{"formula": "Mg(0001) deposited on Al-ended Ta2AlC(0001) (211 MAX type)", "xc": "r2SCAN+rVV10", "interface separation energy [J m⁻²]": 1.96, "work of adhesion (lesser of the work of separation and twice the metal surface energy) [J m⁻²]": 1.33, "angle of contact [deg]": 0, "interlayer distance at the interface [Å]": 2.50}